DFT results

r2SCAN gives As on Nb's site at the coherent twin boundary on (112) in Nb (Im-3m) (after sliding sideways from the ideal structure) a Bader charge of As at the site nearest the fault plane of -1.26 e, a dNN(As), site closest to fault plane of 2.801 Å, a Bader charge of As far from the fault of -1.26 e, a shortest interatomic distance to As at a site far from the fault of 2.847 Å and a defect relaxation volume away from the fault, in the bulk-like region of -4.0 Å3.
r2SCAN with semicore states predicts that a Zn atom (bonded to 3 O at 1.85 to 1.91 Å) in underdense amorphous InGaZnO₄ of density 5.24 g/cm³ (defect-free, quenched sample 1) (remark: such values missed their lab check; a learned potential made the glass) has a ⁶⁷Zn quadrupolar coupling constant C_Q of 54.0 MHz.
HSE06 predicts that gold on the hafnium site (Au_Hf) in monoclinic HfO₂ (P2₁/c, monoclinic) (net spin 1 μB at charge 0 and 0 μB at charge -1) (remark: one charge is never the lowest (negative U); such barriers missed their lab check, and real ones can be far lower) has a classical thermal barrier for electron capture from the 1D configuration-coordinate model, starting charge state 0 of 1.58 eV.
LC-ωPBE-D3(BJ)/SMD//B3LYP-D4 with no outer waters gives the aqueous conversion of [HfCl(OH)(H2O)6]²⁺ (dodecahedral, singlet) to [HfCl(OH)(H2O)4]²⁺ (octahedral, singlet) (balanced by liquid water) (remark: not checked against measurements) a standard Gibbs free energy change at 25 °C of -3.8 kJ mol⁻¹.
B2GP-PLYP-D3(BJ)//ωB97X-D3(BJ) predicts that the gas-phase dissociative electron attachment e⁻ + Cu(OEt) → Cu⁻ + OEt (remark: not checked against measurements; a structure keeps a stray imaginary mode) has a thermodynamic energy threshold E_thr at 0 K of 1.47 eV.
LAK predicts that V_O defect in a stack of a-HfO₂ sandwiched between TiN(001) electrodes, with added O at an areal density of 5.2 nm⁻² (6.1 Å from the electrode's outer plane at interface 1, in the amorphous HfO2, at a site bonded to 3 Hf, 8.6×10¹³ per cm²) (remark: one site in one model; includes a wider rearrangement of the stack; a lone defect's would differ; not checked against measurements) has a defect formation energy at the electrode Fermi level, referenced to O₂ molecules of 3.43 eV, a scavenging energy to move this site's O into the electrode (negative if favourable), on an inner site of the electrode's N, which is pushed towards the interface or into it of 4.05 eV and a reaction energy for moving this site's oxygen atom to the nearer interface (negative = exothermic) of 1.63 eV.
r2SCAN+rVV10//rev-vdW-DF2 predicts that the reaction CH2CHC(O)CHCC* + O* → CHCHC(O)CHCC* + OH* on Rh(211) (remark: the same calculation in rev-vdW-DF2 missed its lab check; the slab's lower magnetic state isn't used) has an activation barrier from reactants adsorbed at infinite separation of 1.39 eV.
PBEsol on HSE06 geometries gives a tantalum interstitial defect (Taᵢ) in β-Si₃N₄ (charge +3, spin 1, about S6 symmetry, nucleus: Si with 4 N at 1.72 to 1.75 Å, 4.55 Å from the atom with the most spin, mean of 6 alike) a Voronoi atomic spin population ρ of 0.002 electrons.